Computed values

Q: What does r²SCAN+rVV10 give for a (116)-oriented Cu2HgSnTe4 surface in I-4?
A: The surface formation energy is 0.5 J m-2.